DFT results

Crystal & Space group & Case & Functional & Result \\
\hline
TiTa3Nb2C3 & P3m1 & neutral Ta-on-Nb antisite (site 1 of 2), 36-atom cell & GGA-PBEsol & average DOS within approximately ±0.4 eV of the Fermi level 0.530 states/eV per atom \\
La2Cu3GaGe4 & P-4m2 & Pb substituting for Ge (site 1 of 3), 1 in 16 & r2SCAN+SOC & average DOS within approximately ±0.4 eV of the Fermi level 0.252 states/eV per atom \\
tetragonal Mg$_{2}$TiZr$_{2}$ (110) surface & I4/mmm & 4.3 Å thick film & r2SCAN+D3(BJ)-ATM & E$_{surf}$ 1.50 J/m2 \\
tetragonal Co$_{2}$RhSc$_{3}$ (101) surface & P4/mmm & 11.8 Å thick film & MACE-MPA-0 (machine-learned potential) & E$_{surf}$ 1.93 J/m2 \\